Computed values

compound & symmetry & system & functional & remark & result \\
\hline
Pb2ZrTiO6 & R3m & interstitial Au & HSE06 hybrid DFT & - & distance from the Au atom to its nearest neighbour, O (charge +5) 1.99 Å; distance from the Au atom to its nearest neighbour, O (charge +3) 1.99 Å; distance from the Au atom to its nearest neighbour, O (charge +1) 2.06 Å; distance from the Au atom to its nearest neighbour, O (charge -1) 2.41 Å \\
amorphous In-Ga-Zn-O (In:Ga:Zn = 1:3:2) & - & Zn atom (bonded to 4 O at 1.93 to 2.15 Å), defect-free, quenched sample 6 & r2SCAN with semicore states & such values missed their lab check; a learned potential made the glass & quadrupole coupling C_Q of ⁶⁷Zn -28.5 MHz \\
C & Fd-3m & Al on C's site next to a vacancy of C, net spin 0 μB at charge +1 and 1 μB at charge 0 & HSE06 hybrid DFT & - & mass-weighted displacement ΔQ between the charge states (+1/0) 0.46 amu^½ Å; largest displacement of an atom between the charge states (+1/0) 0.06 Å \\
Cl-covered monoclinic HfO2(-111) with 2.3 terminal (on-top) and 6.9 bridging Cl per nm² & - & one impact of a neutral 50 eV Ar atom, incident along the normal, aimed at a point 0.1 Å from the middle of the widest gap between the top atoms, on a line that passes 0.14 Å from O 0.6 Å below the top and 1.89 Å from Hf 0.1 Å below the top, slab at 0 K & r2SCAN molecular dynamics & the slab is thin for this impact; one trajectory, not a mean & kinetic energy of the atoms that stay (at the run's end, after 337 fs) 11.82 eV; gain in potential energy (at the run's end, after 337 fs) 18.26 eV; energy carried off by the damping that stands for the surrounding solid (at the run's end, after 337 fs) 20.32 eV \\
a-GaZnO (Ga:Zn = 1:2) & - & Ga atom (bonded to 5 O; to 4 O without the defect; 3.66 Å from the defect) at an O vacancy (charge 0; the missing O was bonded to 1 Ga and 2 Zn; nearest metals Zn at 1.3 Å, Ga at 1.6 Å, Zn at 1.7 Å, Zn at 3.4 Å and Ga at 3.5 Å) & HSE06 on r2SCAN geometries & such values missed their lab check; a learned potential made the glass & quadrupole coupling C_Q of ⁷¹Ga 16.0 MHz \\
clean Si(001)-(2×1) surface & - & reaction SiH3Cl(g) → SiH2Cl* + H* (dissociative adsorption) at neighbouring atoms of two dimers in one row (bare Ge and bare Ge), 2.36 nm² cell & transition-state theory on rev-vdW-DF2//r2SCAN+rVV10 & r2SCAN+rVV10 missed its lab check on barriers; a state with two lone dangling bonds may have a lower, spin-polarized form & log10 of the rate constant of crossing the barrier in s⁻¹ (from the adsorbed state, 400 °C) 7.1; log10 of the rate constant of crossing the barrier in s⁻¹ (from the adsorbed state, 600 °C) 8.1 \\
amorphous In-Zn oxide (In:Zn = 1:2) & - & O atom (neighbours Zn at 1.92 Å (which has 4 O), Zn at 1.95 Å (4 O), In at 2.09 Å (6 O); 3.96 Å from the defect) at an O vacancy (charge 0; the missing O was bonded to 2 In and 2 Zn; nearest metals In at 1.5 Å, Zn at 1.9 Å, In at 2.6 Å, Zn at 3.0 Å and Zn at 3.0 Å) & LAK with a full core hole on r2SCAN geometries & such values missed their lab check; a learned potential made the glass & shift of the onset of the O K-edge absorption (relative to the same atom without the defect) -0.08 eV; shift of the centroid of the O K-edge absorption (relative to the same atom without the defect) 0.10 eV \\
hydroxylated monoclinic ZrO2(-111) surface (4.5 bridging OH/nm²) & - & surface O atom (bonded to 3 Zr, and to Si of the adsorbate; 0.8 Å below the adsorbate-free surface's top heavy atom) beside intact adsorbed Si(nPr)(OMe)3, coverage 0.75 per nm² & r2SCAN+rVV10 & a bond of the surface opens & shortest bond length O-Zr 2.27 Å; longest bond length O-Zr 2.43 Å; bond length O-Si (to the adsorbate) 1.73 Å \\
pristine CoSi2(111) terminated by a complete Si–Co–Si triple layer & - & C atom (bonded to H and 2 C, and to Si of the surface; one of 2 alike) of intact adsorbed CpH, coverage 0.91 per nm² & r2SCAN ΔSCF on r2SCAN+rVV10 geometries & not checked against measurements & core-level C 1s binding-energy shift (relative to C bonded to H and 2 C in gaseous CpH, C-C 1.35 to 1.49 Å, after adding the adsorbate-free surface's work function) -0.98 eV; initial-state part of the C 1s shift (relative to C bonded to H and 2 C in gaseous CpH, C-C 1.35 to 1.49 Å, after adding the adsorbate-free surface's work function) 1.63 eV; final-state (screening) part of the C 1s shift (relative to C bonded to H and 2 C in gaseous CpH, C-C 1.35 to 1.49 Å, after adding the adsorbate-free surface's work function) -2.61 eV \\
gaseous Zn(OH)(hfac) & - & name: (hexafluoroacetylacetonato)(hydroxo)zinc & binary-encounter-Bethe (BEB) theory on G0W0 levels//ωB97X-D3(BJ) & not checked against measurements & total electron-impact ionization cross section at 100 eV 21.9 Å²; total electron-impact ionization cross section at 200 eV 20.1 Å²; total electron-impact ionization cross section at 500 eV 13.5 Å²; total electron-impact ionization cross section at 1000 eV 8.67 Å² \\
rutile-type SnO2(110) slab with 4.7 HF per nm² adsorbed on its originally bare surface & - & removal of one surface atom as SnF4(g), 1.29 nm² cell & r2SCAN+rVV10 & not checked against measurements; an upper bound; sensitive to the slab's thickness & removal energy (at the easiest site found, with any ligands taken from the surface) 8.28 eV \\
H-saturated Si(001)-(2×1) surface & - & reaction GeH3SiH3(g) + H* → SiH3* + GeH4(g) (exchange with a surface group; the molecule's Si atom gives one of its own H atoms to the leaving group, and takes the surface's) at a surface Si atom, 2.36 nm² cell & RPBE//r2SCAN+rVV10 & not checked against measurements & adsorption energy before reaction (negative if bound) 0.36 eV; reaction energy (from the separated reactants to the separated products) 0.02 eV; reaction energy (from the separated reactants to the adsorbed products, before desorption) 0.19 eV; desorption energy of the gaseous product -0.18 eV \\
an O vacancy near the interface of SiO2 on Si(110) & - & 4.3 Å into the amorphous SiO2 from interface 1, at a site bonded to 2 Si & HSE06 hybrid DFT & one site in one model & net spin moment (charge state +1) 1 μB; shortest distance across the vacancy, Si-Si (charge state +1) 5.11 Å; largest Hirshfeld spin of one atom, on Si (charge state +1) 0.67 μB \\
iridium silicide (IrSi) & Pnma, no. 62 & calcium diffusion via vacancies, on Si's site, paired with a vacancy of Si, axes b < a < c & r2SCAN meta-GGA & this method missed its lab check; the whole cell distorts, so it may depend on the cell's size; may not be converged with the cell's size; an upper bound & activation energy of diffusion at a fixed vacancy concentration 0.39 eV \\
C-type O3Y2 & - & Ca_Y-Ca_Y associate, charge -1, spin 1/2, on the Y site with 6 O at a mean 2.28 Å and the Y site with 6 O at a mean 2.28 Å, about C1 symmetry & r2SCAN on HSE06 geometries & this charge is never the stable one & net spin on all the Ca atoms 0.00 electrons; net spin on all the O atoms 1.03 electrons; net spin on all the Y atoms -0.02 electrons \\
cobalt silicide (CoSi) & P213, no. 198 & B20 structure, in tension along [111], other stresses relaxed & r2SCAN meta-GGA & - & stiffness of the softest long-wavelength acoustic wave (at 20% tensile strain) 23.2 GPa \\
amorphous Ga-Zn oxide (Ga:Zn = 1:1) & - & Ga atom (bonded to 5 O; 3.19 Å from the defect) at an O vacancy with one H 2.4 Å away (charge -1; as H on metal; the missing O was bonded to 1 Ga and 2 Zn; the metals nearest to the vacant site are Ga at 1.4 Å, Zn at 1.6 Å, Zn at 1.7 Å, Ga at 3.3 Å and Ga at 3.4 Å) & HSE06 on r2SCAN geometries & such values missed their lab check; a learned potential made the glass; metals trap two of the electrons & quadrupole coupling C_Q of ⁷¹Ga 19.9 MHz \\
surface-hydroxylated (0001) α-Al2O3 (areal density of bridging OH = 15.3 nm⁻²) & - & surface O atom (bonded to H and 2 Al, and to Al of the adsorbate; donating 2 H bonds to O; 0.1 Å below the adsorbate-free surface's top heavy atom) beside the adsorbed product of the step O-AlMe(OiPr)* + O3 → O-AlMe(OCMe2-OOOH)* (earlier: AlMe2(OiPr) monomer binds at O-H and loses Me as CH4), coverage 0.73 per nm² & r2SCAN on r2SCAN+rVV10 geometries & the product may have lower forms & Bader charge of O (ground state) -1.54 e; Bader charge of O (with the core hole, counting its charge) -1.11 e \\
α-cristobalite SiO2 cut along the (101) plane and hydroxylated to 4.9 Q³ Si–OH groups per nm² & - & etch step (*O)3SiBr + HF(g) → (*O)3SiF + HBr(g) (HF replacing Br), 1.63 nm² cell & RPBE//r2SCAN+rVV10 & r2SCAN+rVV10 missed its lab check on barriers & activation barrier (from the adsorbed state) 1.63 eV \\
BAs & F-43m & under a constant hydrostatic pressure of 8 GPa, in tension along [111], other stresses relaxed, stress and strain counted from the hydrostatic state & r2SCAN meta-GGA & - & strain enthalpy (at 1% tensile strain) 1.6 meV/atom; strain enthalpy (at 2.5% tensile strain) 9.5 meV/atom; strain enthalpy (at 5% tensile strain) 36.5 meV/atom; strain enthalpy (at 7.5% tensile strain) 78.7 meV/atom; strain enthalpy (at 10% tensile strain) 133.4 meV/atom; strain enthalpy (at 12.5% tensile strain) 197.8 meV/atom \\
indium phosphide (InP) & F-43m, no. 216 & Fe on In's site at the P core of the 30° Shockley partial, Burgers vector 1/6⟨112⟩, line along ⟨110⟩, glide plane (111), core structure: glide set, with its core atoms paired along the line, one defect per 16.7 Å of line & HSE06 on r2SCAN geometries & the same calculation in r2SCAN missed its lab check in Si & binding energy to the dislocation (positive if they attract, charge 0) 0.17 eV \\
reaction SiH3N(CH3)2* → N(CH3)2* + SiH3* on Ni/Si-terminated NiSi(111) precovered with 8.6 CO per nm² & - & 1.16 nm² cell & RPBE//rev-vdW-DF2 & the surface itself rearranges; the layer rearranges into a higher form than its reference, and a lower one may exist; only an estimate, as no saddle converged & energy of the transition state relative to the gas-phase reactant 4.07 eV \\
[Sb(O2)(OH)5]²⁻(aq) & - & octahedral, singlet, ligand bound by 1 O; ligand, in any protonation state: peroxide & ωB97M-V/SMD//B3LYP-D4 with no outer waters & - & intrinsic atomic orbital charge on Sb 2.35 e; intrinsic atomic orbital charge on the O2 ligand -1.42 e; mean intrinsic atomic orbital charge per hydroxide ligand -0.59 e; intrinsic atomic orbital charge on the most positive H 0.392 e \\
Ir & Fm-3m, no. 225 & step along [001] on the (110) surface, unreconstructed, one layer high, from the vicinal (210) surface with terraces 4.1 Å wide, for the Ir atom with 6 neighbours within 3.25 Å & DFT (PBEsol) & - & outward displacement from the bulk site (normal to the vicinal surface) -0.18 Å; mean change in its bond lengths from the bulk -3.1 %; centre of its occupied d states (relative to the Fermi level) -2.68 eV \\
surface step Si3H8* → SiH3SiH2* + SiH3* on Si-terminated tetragonal WSi2(112) with a preadsorbed Br coverage of 6.4 nm⁻² & - & 1.24 nm² cell & harmonic transition-state theory on r2SCAN+rVV10//rev-vdW-DF2 & the same calculation in rev-vdW-DF2 missed its lab check on clean surfaces' barriers; the surface itself rearranges; the layer has a lower arrangement that the search missed; the layer rearranges into a higher form than its reference, and a lower one may exist; DFT didn't follow the whole path & log10 of the forward rate constant in s⁻¹ (200 °C) -7.4; log10 of the forward rate constant in s⁻¹ (300 °C) -4.3; log10 of the forward rate constant in s⁻¹ (400 °C) -2.1 \\
tantalum silicide (TaSi2) & P6222, no. 180 & N trapped at a vacancy of Ta, N next to 4 Si & RPBE on rescaled r2SCAN geometries & not checked against measurements & binding energy of interstitial N to the vacancy (positive if they attract, without zero-point energy) 0.96 eV; binding energy of interstitial N to the vacancy (positive if they attract, with zero-point energy from r2SCAN) 0.98 eV \\
bare (0001) face of beta-Si3N4 & - & F atom (bonded to C, and to Si of the surface) of intact adsorbed octafluorocyclobutane, coverage 0.67 per nm² & PBEsol ΔSCF on r2SCAN+rVV10 geometries & not checked against measurements; the surface is metastable, as it has a lower form; at best metastable, as a reacted form is lower & core-level F 1s binding-energy shift (relative to F bonded to C in gaseous C4F8) 0.01 eV \\
Ru & P63/mmc, no. 194 & sulfur interstitial migration, in the slowest direction, along [001] & r2SCAN + harmonic transition-state theory & not checked against measurements; the small cell strains the interstitial, raising its energy; the small cell strains the saddle, raising its energy; most of the impurity would be trapped at vacancies, so a measured diffusivity would be lower & log10 of the diffusivity in m²/s (100 °C) -21.1; log10 of the diffusivity in m²/s (400 °C) -14.5; log10 of the diffusivity in m²/s (800 °C) -11.5; activation energy of diffusion (Arrhenius slope at 400 °C) 1.08 eV; log10 of the diffusion prefactor D0 in m²/s (400 °C) -6.4 \\
hexagonal La2O3 & - & Si_La defect, charge -1, Cs symmetry, local vibrational mode: the highest of 2, mainly a stretch of O-Si & RPBE at r2SCAN's lattice & its lab check passed, but had no case like this; the structure may be metastable in r2SCAN & harmonic wavenumber 642 cm-1 \\
Pt & Fm-3m, no. 225 & Rh on Pt's site at the intrinsic stacking fault on (111) & r2SCAN meta-GGA & not checked against measurements; this method probably overstates the magnetism & segregation energy (on the site nearest the fault plane, negative if bound) 0.018 eV; segregation energy (on the lowest site near the fault, negative if bound) -0.019 eV \\
crystalline BAs (F-43m) containing 3.12 Ge_B impurities per hundred B sites (1.1×10²¹ cm⁻³) & - & periodic array of neutral dopants, at the undoped r2SCAN lattice & r2SCAN meta-GGA & the same calculation in HSE06 missed its lab check & change from spin-orbit coupling in the optical effective mass (undoped host with as many electrons in rigid bands) 0.0 % \\
hydroxylated anatase TiO2(001) surface (4.7 terminal OH/nm²) & - & C atom (bonded to 3 H and In; one of 3 alike) of intact adsorbed InMe3, coverage 0.78 per nm² & r2SCAN on r2SCAN+rVV10 geometries & the real surface's full reconstruction is left out & Bader charge of C (ground state) -0.39 e; Bader charge of C (with the core hole, counting its charge) -1.20 e; adsorbate's gain of Bader electrons with the core hole (which overstates the charge transfer) 0.08; range of the initial-state C 1s shifts over the like atoms (highest less lowest) 0.11 eV \\